At the r2SCAN-D4//ωB97X-D3(BJ) level, the WBr5 + Br⁻ channel of DEA to gaseous WBr6 (remark: not checked against measurements) shows a reaction threshold energy from thermochemistry at 0 K of -1.62 eV. At the B2GP-PLYP-D3(BJ)//ωB97X-D3(BJ) level, the gas-phase dissociative electron attachment e⁻ + Ga(MeCp)Me2 → GaMe2 + MeCp⁻ (remark: not checked against measurements) shows a reaction threshold energy from thermochemistry at 0 K of 1.35 eV. According to CCSD(T)//ωB97X-D3(BJ), the gas-phase dissociative electron attachment e⁻ + MePO3H2 → PO(OH)2 + CH3⁻ (parent molecule: methylphosphonic acid) (remark: not checked against measurements) has a reaction threshold energy from thermochemistry at 0 K of 3.93 eV. At the ωB97M-V//ωB97X-D3(BJ) level, the gas-phase ion-pair formation e⁻ + Cu(acac)(NH3) → Cu(acac)⁻ + NH3⁺ + e⁻ (acac: acetylacetonato) (remark: not checked against measurements) shows a reaction threshold energy from thermochemistry at 0 K of 10.98 eV. According to ωB97M-V//ωB97X-D3(BJ), the gas-phase ion-pair formation e⁻ + SiH4 → SiH3⁺ + H⁻ + e⁻ (remark: not checked against measurements) has a reaction threshold energy from thermochemistry at 0 K of 11.13 eV. According to CCSD(T)//ωB97X-D3(BJ), the gas-phase dissociative electron attachment e⁻ + InH2(NEt2) → InH(NEt2)⁻ + H (remark: not checked against measurements) has a reaction threshold energy from thermochemistry at 0 K of 1.34 eV. According to PBE0-D3(BJ)//ωB97X-D3(BJ), the SiFCl2⁻ + H dissociation channel of electron attachment to an isolated SiHFCl2 molecule (remark: not checked against measurements) has a reaction threshold energy from thermochemistry at 0 K of 1.12 eV. According to PBE0-D3(BJ)//ωB97X-D3(BJ), the polar dissociation of an isolated Ru(CO)2(NH3) molecule to Ru(CO)(NH3)⁻ and CO⁺ by electron impact (remark: not checked against measurements) has a reaction threshold energy from thermochemistry at 0 K of 15.30 eV. At the r2SCAN-D4//ωB97X-D3(BJ) level, the gas-phase dissociative ionization e⁻ + Mo(NMe2) → Mo + NMe2⁺ + 2 e⁻ (remark: not checked against measurements; a ground state's spin is unsure; the ion is taken intact, though it has a lower isomer) shows a reaction threshold energy from thermochemistry at 0 K of 10.68 eV. According to r2SCAN-D4//ωB97X-D3(BJ), the gas-phase DEA channel TiH3(SH) + e⁻ → TiH3⁻ + SH (remark: not checked against measurements) has a reaction threshold energy from thermochemistry at 0 K of 2.31 eV. At the r2SCAN-D4//ωB97X-D3(BJ) level, the BrO + Br⁻ channel of DEA to gaseous OBr2 (remark: not checked against measurements) shows a reaction threshold energy from thermochemistry at 0 K of -2.13 eV. At the ωB97M-V//ωB97X-D3(BJ) level, Sb⁻ formation from gaseous Sb(SH) by electron attachment with loss of neutral SH (remark: not checked against measurements) shows a reaction threshold energy from thermochemistry at 0 K of 1.32 eV. According to PBE0-D3(BJ)//ωB97X-D3(BJ), the gas-phase reaction e + GeF3Br → GeF3 + Br⁺ + 2e (remark: not checked against measurements) has a reaction threshold energy from thermochemistry at 0 K of 15.11 eV. According to ωB97M-V//ωB97X-D3(BJ), the gas-phase ion-pair formation e⁻ + Ru(EtCp)Et(CO) → Ru(EtCp)Et⁻ + CO⁺ + e⁻ (remark: not checked against measurements) has a reaction threshold energy from thermochemistry at 0 K of 15.83 eV. At the PBE0-D3(BJ)//ωB97X-D3(BJ) level, neutral loss of CO on electron ionization of gaseous PtCl(CO) (products: PtCl⁺ + CO + 2 e⁻) (remark: not checked against measurements) shows a reaction threshold energy from thermochemistry at 0 K of 12.31 eV. At the B2GP-PLYP-D3(BJ)//ωB97X-D3(BJ) level, the gas-phase ion-pair dissociation e⁻ + GeF3I → GeF3⁻ + I⁺ + e⁻ (remark: not checked against measurements) shows a reaction threshold energy from thermochemistry at 0 K of 9.30 eV. At the PBE0-D3(BJ)//ωB97X-D3(BJ) level, the gas-phase dissociative electron attachment e⁻ + GaH(NMe2)2 → Ga(NMe2)2 + H⁻ (remark: not checked against measurements) shows a reaction threshold energy from thermochemistry at 0 K of 2.76 eV. At the r2SCAN-D4//ωB97X-D3(BJ) level, the gas-phase dissociative electron attachment e⁻ + Hf(OMe)4(OH2) → Hf(OMe)3(OH2)⁻ (as loosely held pieces) + OCH3 (remark: not checked against measurements) shows a reaction threshold energy from thermochemistry at 0 K of 4.70 eV. At the PBE0-D3(BJ)//ωB97X-D3(BJ) level, the gas-phase reaction e + MoO(NH2)2 → Mo(NH2)2 + O⁺ + 2e (remark: not checked against measurements; a ground state's spin is unsure) shows a reaction threshold energy from thermochemistry at 0 K of 20.04 eV. At the ωB97M-V//ωB97X-D3(BJ) level, the gas-phase dissociative ionization e⁻ + VO2Br → VOBr + O⁺ + 2 e⁻ (remark: not checked against measurements; unsure, as CCSD(T) disagrees) shows a reaction threshold energy from thermochemistry at 0 K of 18.69 eV. At the B2GP-PLYP-D3(BJ)//ωB97X-D3(BJ) level, the production of CF3CH2⁻ plus CHF2CF2O by dissociative attachment of a free electron to vapor-phase CF3CH2OCF2CHF2 (parent molecule: 1,1,2,2-tetrafluoroethyl 2,2,2-trifluoroethyl ether) (remark: not checked against measurements) shows a reaction threshold energy from thermochemistry at 0 K of 2.51 eV. According to PBE0-D3(BJ)//ωB97X-D3(BJ), the gas-phase dissociative electron attachment e⁻ + Cr(PF3)2 → Cr(PF3)⁻ + PF3 (remark: not checked against measurements) has a reaction threshold energy from thermochemistry at 0 K of -0.31 eV. At the PBE0-D3(BJ)//ωB97X-D3(BJ) level, the gas-phase dissociative ionization e⁻ + SiMe3(dmp) → SiMe3⁺ + dmp + 2 e⁻ (dmp: 3-dimethylaminopropyl) (remark: not checked against measurements) shows a reaction threshold energy from thermochemistry at 0 K of 9.87 eV. According to PBE0-D3(BJ)//ωB97X-D3(BJ), the gas-phase dissociative ionization e⁻ + Hf(OEt)3 → Hf(OEt)2⁺ + OEt + 2 e⁻ (remark: not checked against measurements; a structure keeps a stray imaginary mode) has a reaction threshold energy from thermochemistry at 0 K of 10.73 eV. At the PBE0-D3(BJ)//ωB97X-D3(BJ) level, the gas-phase dissociative ionization e⁻ + PH2(SiMe3) → PH2 + SiMe3⁺ + 2 e⁻ (remark: not checked against measurements) shows a reaction threshold energy from thermochemistry at 0 K of 9.37 eV. According to r2SCAN-D4//ωB97X-D3(BJ), the gas-phase dissociative electron attachment e⁻ + SnMeI3 → SnI3⁻ + CH3 (remark: not checked against measurements) has a reaction threshold energy from thermochemistry at 0 K of -1.46 eV. At the ωB97M-V//ωB97X-D3(BJ) level, the gas-phase dissociative ionization e⁻ + TeH(tBu) → Te(tBu) + H⁺ + 2 e⁻ (remark: not checked against measurements) shows a reaction threshold energy from thermochemistry at 0 K of 16.16 eV. According to ωB97M-V//ωB97X-D3(BJ), the gas-phase dissociative ionization e⁻ + Sn(SiH3)2 → Sn(SiH3) + SiH3⁺ + 2 e⁻ (remark: not checked against measurements) has a reaction threshold energy from thermochemistry at 0 K of 10.20 eV. According to r2SCAN-D4//ωB97X-D3(BJ), the gas-phase ion-pair formation e⁻ + TiI4 → TiI3⁺ + I⁻ + e⁻ (remark: not checked against measurements) has a reaction threshold energy from thermochemistry at 0 K of 7.70 eV. According to r2SCAN-D4//ωB97X-D3(BJ), the InF(OH)⁻ + F dissociation channel of electron attachment to an isolated InF2(OH) molecule (remark: not checked against measurements) has a reaction threshold energy from thermochemistry at 0 K of 1.70 eV. According to ωB97M-V//ωB97X-D3(BJ), the gas-phase dissociative electron attachment e⁻ + GeMe2(vinyl) → GeMe(vinyl)⁻ + CH3 (remark: not checked against measurements) has a reaction threshold energy from thermochemistry at 0 K of 1.25 eV. According to ωB97M-V//ωB97X-D3(BJ), the gas-phase reaction e + ZrF3(NH2) → ZrF2(NH2) + F⁺ + 2e (remark: not checked against measurements) has a reaction threshold energy from thermochemistry at 0 K of 24.11 eV.